DFT results

In4GaN5 [R3m], Sb substituting for N (site 5 of 5), 1 in 15 by optPBE-vdW (remark: doubtful: it includes the strain energy of another functional's geometry) -> substitution energy E_sub 3.5 eV
hafnium tantalum nitride Hf₄TaN₄ [I4/m], (100) slab, 14.0 Å film by hybrid DFT (HSE06) -> computed bandgap energy 0.0 eV
HgZnS2 [Pm], neutral S vacancy (site 6 of 6), 24-atom cell by hybrid DFT (HSE06) -> computed largest gap near EF 1.708 eV, computed gap between the highest occupied and lowest unoccupied levels 1.708 eV
barium magnesium yttrium selenide Ba₃MgY₃Se₈ [R-3m], Te replacing Se (6-fold site), 1 in 16 by DFT (r2SCAN) -> substitution energy E_sub 1.2 eV